When HfRhP (space group P31m) is calculated with SG4, the near-Fermi-level density of states (DOS, window half-width ≈ 0.4 eV) is 0.454 states/eV per atom.
When the (001) surface of WPt2 (space group Cmcm) (9.0 Å film) is calculated with HSE03 (remark: doubtful: it includes the strain energy of another functional's geometry), the surface energy γ is 2.2 J m-2.
We ran HISS on a (111)-oriented surface of In3Sn (space group Pm-3m) (5.4 Å thick layer) (remark: doubtful) and found that its near-Fermi-level density of states (DOS, window half-width ≈ 0.2 eV) is 0.333 states/eV per atom.
We ran r2SCAN+SOC on La2Pd5Si2 (space group P4/mmm) and found that its near-Fermi-level density of states (DOS, window half-width ≈ 0.4 eV) is 0.447 states/eV per atom.
When La3Rh2C2N3 (space group I4/mmm) is calculated with r2SCAN meta-GGA, the lattice constant a is 3.788 angstrom and the length of lattice vector c is 20.30 angstrom.
We ran vdW-DF2 on Cl substituting for S in Ga2SSeTe (space group Cm) (1 in 6) and found that its substitution energy is 0.2 eV.
When Ge-site Nb (Nb_Ge) in A15 Mo3Ge (1/8 substitution) is calculated with PET-MAD-S 1.6 (machine-learned potential), the substitution energy is 1.1 eV.
When Si-site Be (Be_Si) in chalcopyrite ZnSiAs2 (space group I-42d) (1/8 substitution) is calculated with r2SCAN+D3(BJ)-ATM (remark: doubtful: it includes the strain energy of another functional's geometry), the substitution energy is 1.1 eV.